Q: What does DFT-r2SCAN give for HfCdF$_{6}$ (P4/mmm) (ε$_{biax}$ = -2.25% in the (001) plane, all other strains zero) (remark: doubtful: differences from other cells or methods may come from unequal k-meshes, smearings or other settings)?
A: The reflectance at 589 nm is 2.564 %, the refractive index at 589 nm is 1.381 and the extinction coefficient at 589 nm is 0.003.

Task: estimate the DFT-PBEsol result for Al$_{6}$NbTi (Cmme) (pressure: 2 GPa).
Answer: reflectance at 589 nm 50.95 %, refractive index at 589 nm 4.501, extinction coefficient at 589 nm 2.538, refractive index at 193 nm 0.932 and extinction coefficient at 193 nm 3.204

Q: What does DFT-r2SCAN give for CuThPO (P4/nmm) ((110)-plane biaxial strain: +1%)?
A: The reflectance at 589 nm is 41.87 %, the refractive index at 589 nm is 4.235, the extinction coefficient at 589 nm is 1.319, the refractive index at 193 nm is 2.418 and the extinction coefficient at 193 nm is 1.842.

Task: estimate the SCAN+rVV10 result for In$_{2}$PtPdZr$_{2}$Mg$_{2}$ (P-4m2).
Answer: reflectance at 589 nm 44.94 %, refractive index at 589 nm 2.596, extinction coefficient at 589 nm 2.435, refractive index at 193 nm 1.405 and extinction coefficient at 193 nm 2.108

Q: What does TM give for RbCd4Bi3 (P4/mmm)?
A: The reflectance at 589 nm is 52.39 %, the refractive index at 589 nm is 4.266, the extinction coefficient at 589 nm is 2.848, the refractive index at 193 nm is 0.527 and the extinction coefficient at 193 nm is 1.716.

Q: What does SCAN give for Ta$_{2}$WVC$_{4}$ (R-3m)?
A: The reflectance at 589 nm is 53.14 %, the refractive index at 589 nm is 2.357, the extinction coefficient at 589 nm is 2.975, the refractive index at 193 nm is 2.210 and the extinction coefficient at 193 nm is 2.336.

Q: What does DFT-r2SCAN give for BaLuCuAlO5 (P4mm)?
A: The reflectance at 589 nm is 6.412 %, the refractive index at 589 nm is 1.658, the extinction coefficient at 589 nm is 0.146, the refractive index at 193 nm is 2.332 and the extinction coefficient at 193 nm is 0.444.

Task: estimate the HSE06+BSE result for HfLu$_{2}$MgO$_{6}$ (R3).
Answer: reflectance at 589 nm 11.89 % and refractive index at 589 nm 2.052